DFT results

HSE06 hybrid DFT predicts that a titanium–nitrogen defect pair (Ti_Si–N_C) in 4H-silicon carbide (global-minimum configuration found for each charge state) (remark: not checked against measurements) has a relaxation volume in charge state +1 with the Fermi level at the valence band maximum of 2.2 Å3, a relaxation volume for q = +1, E_F at the CBM of 2.5 Å3, a rate of change of the formation energy with equibiaxial tensile strain in (001), charge +1, Fermi level at the top of the valence band of -145 meV/%, a minimum ∂E_form/∂ε over orientations, uniaxial tension along [100] with lateral relaxation, charge state +1, Fermi level at E_v of -74 meV/% and a max. dE_f/dε over orientations (uniaxial stress ∥ [100], tensile ε > 0, q = +1, E_F = E_VBM) of -24 meV/%.